Simulation summary

crystal & symmetry & case & functional & result \\
\hline
O3Y2 & Pbcn & (010) surface, 11.6 Å thick film & GGA-PBE & E_vac − E_VBM 5.35 eV \\
L10 MnPt & - & iron dopant on a manganese site, 1-in-16 replacement & GGA-PBEsol & length of lattice vector a 2.742 angstrom; cell length c 3.687 angstrom; ⟨d⟩ from the doped site to its 12 NNs 2.691 angstrom; relative change in mean atomic volume -0.222 % \\